Computed values

Cd2NF (I41/amd) by r²SCAN (remark: doubtful) => lattice constant c 10.96 Å
ScCo2C (P6222), at 10 GPa by mBEEF => density of states within about 0.4 eV of the Fermi level 0.755 states/eV per atom
TiPdSi (P63mc, No. 186) by r²SCAN => density 6.644 g/cm³, mean distance to the nearest neighbour 2.513 Å, lattice constant a 4.119 Å, lattice constant c 6.205 Å, shortest distance from Pd to another atom 2.451 Å
Nb3VO10 (P1, No. 1), under biaxial strain of +1.6% in the (001) plane by r²SCAN => lattice constant a 4.910 Å, lattice constant b 5.605 Å, lattice constant c 6.687 Å, density 4.891 g/cm³, mean distance to the nearest neighbour 1.815 Å, shortest distance from Nb to its first shell of neighbours 1.770 Å
VSe (vanadium(II) selenide) (P63/mmc, No. 194), +2.4% axial strain along [1-100] at fixed cross-section by SevenNet-l3i5 (machine-learned potential) (remark: not the ground state) => energy relative to the unstrained cell 3.482 meV/atom, uniaxial stress, positive in tension 2.624 GPa
HgZnSeTe (C2, No. 5), P1 atomic arrangement with 50% mixed pairs by AM05 (remark: doubtful: it includes the strain energy of another functional's geometry) => energy of formation -0.3 eV/atom
HgCd3Se2Te2 (P3m1, No. 156) by r²SCAN => volume 32 Å³/atom
ordered Mg0.2Cd0.8O (I4/m, No. 87), +2% axial strain along [100] at fixed cross-section by HSE => calculated smallest direct gap 2.407 eV, uniaxial stress, positive in tension 3.911 GPa